Q: What does HSE give for Hf on the Si site paired with Hf on the Si site in α-quartz SiO2 (charge +1, spin 1/2, about C1 symmetry, nucleus: Si with 4 O at 1.60 to 1.61 Å, 3.29 Å from the atom with the most spin)?
A: The ∫(ρ↑ − ρ↓) dV over the atom's Voronoi cell is 0.000 electrons.

Q: What does PBEsol on HSE06 geometries give for B on the Si site paired with Al on the Si site in sinoite (Si2N2O) (charge -1, spin 1/2, about C1 symmetry, nucleus: Si with 1 O at 1.61 Å and 3 N at 1.74 Å, 4.0 Å from the atom with the most spin)?
A: The ∫(ρ↑ − ρ↓) dV over the atom's Voronoi cell is 0.002 electrons.

Q: What does r2SCAN on HSE06 geometries give for Al on the Si site paired with Al on the Si site in 4H-SiC (4H polytype, charge -1, spin 1/2, on the hexagonal site of Si and the hexagonal site of Si, about Cs symmetry, nucleus: C with 3 Si at 1.85 to 1.87 Å and 1 Al at 2.01 Å, 3.14 Å from the atom with the most spin, mean of 2 alike)?
A: The ∫(ρ↑ − ρ↓) dV over the atom's Voronoi cell is 0.145 electrons.

Q: What does HSE give for Ti on the Hf site paired with F on the O site in HfZrO4 (space group Pc) (polar orthorhombic phase, Hf and Zr in alternate (001) planes, charge 0, spin 1/2, on the O site with 2 Hf and 1 Zr at a mean 2.11 Å, about C1 symmetry, nucleus: Ti with 6 O at 2.02 to 2.43 Å and 1 F at 2.15 Å, part of the defect and with the most spin)?
A: The ∫(ρ↑ − ρ↓) dV over the atom's Voronoi cell is 0.908 electrons, the integrated s spin density inside the atomic PAW sphere is 0.005 electrons, the integrated p spin density inside the atomic PAW sphere is 0.006 electrons and the d-orbital spin population in the atom's PAW sphere is 0.879 electrons.

Q: What does PBEsol on HSE06 geometries give for Ti on the Hf site in HfO2 (space group Pca21) (charge +2, spin 1, about C1 symmetry, nucleus: Hf with 7 O at 2.09 to 2.21 Å, 2.17 Å from the atom with the most spin) (remark: a lower, rearranged state exists; the electron may be partly the host's own)?
A: The ∫(ρ↑ − ρ↓) dV over the atom's Voronoi cell is -0.010 electrons.

Task: estimate the PBEsol on HSE06 geometries result for substitutional P paired with substitutional Bi in diamond-cubic Ge (at the measured lattice, charge +1, spin 1/2, about Cs symmetry, nucleus: P with 3 Ge at 2.37 to 2.38 Å and 1 Bi at 2.76 Å, part of the defect and with the most spin) (remark: this charge is never the stable one).
Answer: ∫(ρ↑ − ρ↓) dV over the atom's Voronoi cell 0.147 electrons

Q: What does r2SCAN on HSE06 geometries give for Zn on Ga's site next to a vacancy of As in zinc-blende GaAs (space group F-43m) (charge -1, spin 1/2, about Cs symmetry, nucleus: Ga with 3 As at 2.51 to 2.64 Å and 1 Ga at 2.88 Å, 3.55 Å from the atom with the most spin, mean of 2 alike) (remark: this charge is never the stable one)?
A: The ∫(ρ↑ − ρ↓) dV over the atom's Voronoi cell is 0.041 electrons.

Q: What does HSE give for La on Al's site next to Si on Al's site in alpha-Al2O3 (space group R-3c) (charge 0, spin 1/2, about C1 symmetry, nucleus: Si with 3 O at 1.69 to 1.72 Å, part of the defect and with the most spin) (remark: this charge is never the stable one)?
A: The ∫(ρ↑ − ρ↓) dV over the atom's Voronoi cell is 0.503 electrons, the integrated s spin density inside the atomic PAW sphere is 0.220 electrons, the integrated p spin density inside the atomic PAW sphere is 0.145 electrons and the d-orbital spin population in the atom's PAW sphere is 0.008 electrons.

Q: What does r2SCAN on HSE06 geometries give for Ag on the Si site in zinc-blende SiGe (an ordered alloy, charge 0, spin 1/2, about Cs symmetry, nucleus: Si with 4 Ge at 2.37 to 2.41 Å, 2.37 Å from the atom with the most spin, mean of 2 alike) (remark: not the lowest state that a search found; not HSE06's ground state; may be spin-contaminated; sensitive to the k-mesh)?
A: The ∫(ρ↑ − ρ↓) dV over the atom's Voronoi cell is 0.034 electrons.

Task: estimate the PBEsol on HSE06 geometries result for substitutional Sn paired with substitutional Au in diamond cubic Si (charge 0, spin 1/2, about Cs symmetry, nucleus: Si with 4 Si at 2.36 to 2.37 Å, 3.82 Å from the atom with the most spin, mean of 2 alike).
Answer: ∫(ρ↑ − ρ↓) dV over the atom's Voronoi cell 0.018 electrons

Task: estimate the DD-PBE0 on HSE06 geometries result for Ca on Y's site next to Si on Y's site in cubic Y2O3 (space group Ia-3) (charge -1, spin 1/2, on the Y site with 6 O at a mean 2.28 Å and the Y site with 6 O at a mean 2.28 Å, about C1 symmetry, nucleus: Si with 4 O at 1.66 to 1.70 Å, part of the defect, 3.75 Å from the atom with the most spin) (remark: this charge is never the stable one).
Answer: ∫(ρ↑ − ρ↓) dV over the atom's Voronoi cell 0.005 electrons

Q: What does PBEsol on HSE06 geometries give for a N-site vacancy paired with Sn on the Ga site in wurtzite GaN (charge +1, spin 1/2, about C1 symmetry, nucleus: Sn with 3 N at 2.10 to 2.13 Å, part of the defect, 3.04 Å from the atom with the most spin)?
A: The ∫(ρ↑ − ρ↓) dV over the atom's Voronoi cell is 0.120 electrons.